Computed values

When monoclinic C2H8BrN (space group #12) is calculated with HSE06+D3, the mean distance between the bromine site and the 2 closest atoms is 2.246 angstrom.